DFT results

With r2SCAN-D4/SMD//B3LYP-D4, we obtain for NH₃-assisted hydrolysis of the Sn–O bond in the SnO₂ cluster model Sn(OH)₃-OSn(OH)₃ in aqueous solution (3 more waters included explicitly, 1 mol dm⁻³ etchant, proceeds by hydrolysis) (remark: this method missed its lab check; includes the metal's uptake of water; the metal may hold too few waters; forms with a further bridge, which can be much lower, were left out) a Gibbs energy of the reactant complex relative to the separated reactants (25 °C) of -111.2 kJ/mol, a Gibbs energy of the transition state relative to the separated reactants (Sn-O breaks, 25 °C) of -76.2 kJ/mol and a Gibbs energy of the product complex relative to the separated reactants (25 °C) of -78.7 kJ/mol.
With HSE06 on r2SCAN geometries, we obtain for an In atom (bonded to 5 O; 3.15 Å from the defect) at interstitial H (charge -1; as a hydroxyl; nearest metals Ga at 2.6 Å, In at 2.6 Å, In at 2.6 Å, In at 2.7 Å and In at 3.2 Å) in a-In-Ga-O (cation ratio In:Ga = 1:1) (remark: such values missed their lab check, which had only other elements; a learned potential made the glass; it may ionize in a larger cell; metals trap two of the electrons, and in HSE06 such forms are almost never as stable as charge +1) a quadrupole coupling C_Q of ¹¹⁵In of 337 MHz.
With LAK + Landauer transport, we obtain for P at a symmetric tilt GB (Σ11, GB plane (332), rotation axis [11̄0]) in Mo (bcc) (interstitial segregant, 4.3 atoms/nm² of boundary) (remark: the same calculation in r2SCAN missed its lab check on pure metals' clean boundaries; the solute changed the boundary's structure; may not be converged) a specific resistance added to the clean boundary's of 0.376 fΩ m², a specific resistance of 1.33 fΩ m², a mean electron reflection probability of 60.6 % and a Landauer conductance per area of 0.4549 ×10¹⁵ S/m².
With transition-state theory on rev-vdW-DF2//r2SCAN+rVV10, we obtain for the etch step *AlCl2 + *Cl → AlCl3(g) (the Al is an adatom, and takes Cl from the terrace) on RuAl(110) with 1.0 chlorine atoms per square nanometre on the terrace (1.00 nm² supercell) (remark: not checked against measurements; its electronic state is in doubt; r2SCAN+rVV10's magnetism here may be an artefact; the products lie above the transition state) a log10 of the rate constant of crossing the barrier in s⁻¹ (25 °C) of 8.5, a log10 of the rate constant of crossing the barrier in s⁻¹ (250 °C) of 10.3 and a log10 of the rate constant of crossing the barrier in s⁻¹ (600 °C) of 11.3.
Calculations on the complex formed by N on the O site and H at an interstitial site in monoclinic HfO₂ in P2₁/c (O site with 3 Hf ligands, mean bond length 2.08 Å, net spin moment 1 μB when the charge is +3 and 0 μB when it is +2, metastable geometry at charge +2) with r2SCAN (remark: one charge is never the lowest (negative U); it has rearranged away from the named sites; the pair isn't bound at some charges; the host also self-traps holes; such energies were too low in their lab check) yield a vertical photoionization energy (hole release from charge +3) of 2.42 eV.
With r2SCAN, we obtain for a Zn atom (bonded to 4 O; 3.76 Å from the defect) at interstitial H (charge -1; as H on metal; nearest metals Zn at 1.6 Å, Ga at 2.4 Å, Ga at 2.6 Å, Zn at 3.3 Å and Zn at 3.4 Å) in a-InGaZnO₄ (cooling rate 270 K/ps) (remark: such values missed their lab check; a learned potential made the glass; usually not the lowest form at this charge; includes a lasting rearrangement of the glass) a quadrupole coupling C_Q of ⁶⁷Zn of -25.3 MHz and a field-gradient asymmetry η of 0.65.
Calculations on an O atom (bonded to 2 In and 1 Ga; 3.12 Å from the defect) at interstitial H (charge -1; as a hydroxyl; nearest metals Zn at 2.5 Å, Ga at 2.8 Å, In at 2.8 Å, In at 3.0 Å and In at 3.0 Å) in a-InGaZnO (In:Ga:Zn = 2:1:1) with LAK on r2SCAN geometries (remark: such values missed their lab check; a learned potential made the glass; it may ionize in a larger cell; metals trap two of the electrons, and in HSE06 such forms are almost never as stable as charge +1) yield a quadrupole coupling C_Q of ¹⁷O of 4.73 MHz.
Calculations on a C atom (in C3H9Si; bonded to 3 H and Si) of the adsorbed product of the step SiMe3(NMe2) → SiMe3* + NMe2* on clean W(110) (θ = 0.88 nm⁻²) with RPBE ΔSCF on r2SCAN+rVV10 geometries (remark: its lab check passed, but had no case like this; the product may have lower forms) yield a core-level C 1s binding energy (from the Fermi level, calibrated to one measured line) of 283.91 eV.
Calculations on single Cs atom on a pristine graphene monolayer without a substrate with r2SCAN+rVV10 (remark: not checked against measurements) yield a barrier to pass through the sheet from where it lands of 19.30 eV.
With r2SCAN on r2SCAN+rVV10 geometries, we obtain for a surface Ti atom (bonded to H and 5 N; 0.1 Å below the adsorbate-free surface's top heavy atom; one of 4 alike) beside reacted trisilylamine (rearranged) on clean TiN(100) surface (θ = 0.86 nm⁻²) (remark: other products may be lower) a Bader charge of Ti (ground state) of 1.81 e, a Bader charge of Ti (with the core hole, counting its charge) of 1.43 e and a range of the initial-state Ti 2p3/2 shifts over the like atoms (highest less lowest) of 0.17 eV.
Calculations on gaseous RuH2F2 (name: difluorodihydridoruthenium) with ωB97X-D3(BJ) yield a zero-point energy of 0.518 eV, a lowest harmonic wavenumber of 185 cm-1 and a highest harmonic wavenumber of 2322 cm-1.
With CCSD(T)//ωB97X-D3(BJ), we obtain for gaseous RuH3 (name: ruthenium trihydride) (remark: not checked against measurements; a ground state's spin is unsure) an adiabatic electron affinity of 1.10 eV and an anion vertical detachment energy of 1.08 eV.
Calculations on Na on Zr's site in HfZrO4 in P-1 (an ordered alloy, with the pure elements as reservoirs) with rev-vdW-DF2 with HSE06 band edges (remark: an unsure finite-size correction; not checked against measurements) yield a formation energy with Fermi level in mid gap of 7.27 eV and a most stable charge with Fermi level in mid gap of -3 e.
Calculations on the gas-phase reaction SiMe3(SH) → SiMe3 + SH with r2SCAN-D4//PBE0-D3(BJ) (remark: not checked against measurements) yield a bond dissociation enthalpy at 298 K of 379.2 kJ/mol.
Calculations on gaseous Ru(mmp)2 (mmp: 1-methoxy-2-methyl-2-propoxo) with PBE0-D3(BJ) yield an energy of the broken-symmetry singlet relative to the triplet of 16.4 kJ/mol.
Calculations on trimethyl(pyrrolidino)silane adsorbed on amorphous Si3N4 with 4.3 NH2 and 4.3 NH per nm² (molecularly adsorbed at 0.86 per nm²) with r2SCAN+rVV10 (remark: one small patch, and a learned potential made the glass; the surface is metastable, as it has a lower form) yield a net Bader charge on the adsorbate of -0.01 e and a vacuum level shift on adsorption of -0.03 eV.
With HSE06 ΔSCF on r2SCAN geometries, we obtain for an O atom (neighbours Zn at 1.97 Å (which has 4 O), Zn at 2.00 Å (4 O), Zn at 2.05 Å (4 O), Zn at 2.16 Å (4 O); 1.97 Å from the defect) at an O vacancy (charge +2; the missing O was bonded to 2 In and 2 Zn; nearest metals Zn at 1.8 Å, Zn at 2.4 Å, In at 2.6 Å, Zn at 2.6 Å and In at 2.7 Å) in a-In-Zn-O (cation ratio In:Zn = 1:3) (remark: not checked against measurements; a learned potential made the glass; without the cell's charged background, about 0.2 eV higher per unit of positive charge) a core-level O 1s binding-energy shift (relative to its element's mean in the defect-free film) of 0.63 eV.
With a collision-limit estimate on CCSD(T)//PBE0-D3(BJ), we obtain for the gas-phase reaction Zr(OMe)3(OEt) → Zr(OMe)3 + OEt (remark: not checked against measurements) a log10 of an upper bound on the high-pressure rate constant in s⁻¹ (200 °C) of -32.5, a log10 of an upper bound on the high-pressure rate constant in s⁻¹ (300 °C) of -23.2 and a log10 of an upper bound on the high-pressure rate constant in s⁻¹ (400 °C) of -16.7.
With PBE0-D3(BJ)//ωB97X-D3(BJ), we obtain for the product complex of the gas-phase ligand exchange Nb(N(CH3)2)5 + AlH3 → NbH(N(CH3)2)4 + AlH2(N(CH3)2) (singlet state) (remark: not checked against measurements) an enthalpy at 298 K relative to the separated reactants of -169.4 kJ/mol.
With HSE06 on r2SCAN geometries, we obtain for an In atom (bonded to 6 O at 2.08 to 2.50 Å) in a-In-Ga-O (cation ratio In:Ga = 2:1) (pristine, quenched model 2) (remark: such values missed their lab check, which had only other elements; a learned potential made the glass) a quadrupole coupling C_Q of ¹¹⁵In of 248 MHz.
Calculations on an In atom (bonded to 5 O; 3.65 Å from the defect) at interstitial H (charge -1; as H on metal; nearest metals Zn at 1.6 Å, Ga at 1.9 Å, Zn at 2.3 Å, Ga at 2.8 Å and Ga at 3.0 Å) in a-InGaZnO (In:Ga:Zn = 2:3:1) with HSE06 on r2SCAN geometries (remark: such values missed their lab check, which had only other elements; a learned potential made the glass; usually not the lowest form at this charge) yield a quadrupole coupling C_Q of ¹¹⁵In of 188 MHz.
Calculations on HF on clean CoSi₂(111) with a Si-Co-Si trilayer termination (molecularly adsorbed at 0.91 per nm²) with vdW-DF2 (remark: not checked against measurements) yield an adsorption energy (negative if bound) of -0.19 eV.
With HSE06-D3(BJ)//r2SCAN+rVV10, we obtain for the reaction O-H* + SiMe3(OMe) → O-SiMe3* + MeOH (SiMe3(OMe) = methoxytrimethylsilane) on amorphous Al₂O₃ surface with an OH density of 7.2 nm⁻² (surface cell area 1.11 nm²) (remark: r2SCAN+rVV10 missed its lab check on barriers; crowded by its periodic images; one patch of a glass that a learned potential made; the slab has a lower form) an activation barrier (from the adsorbed state) of 1.30 eV and a transition-state energy (relative to the separated reactants) of 0.13 eV.
Calculations on the gas-phase ion-pair formation e⁻ + Ge(OH)(Me-amd) → Ge(Me-amd)⁺ + OH⁻ + e⁻ (Me-amd: N,N'-dimethylacetamidinato) with B2GP-PLYP-D3(BJ)//ωB97X-D3(BJ) (remark: not checked against measurements) yield a thermochemical threshold energy at 0 K of 8.06 eV.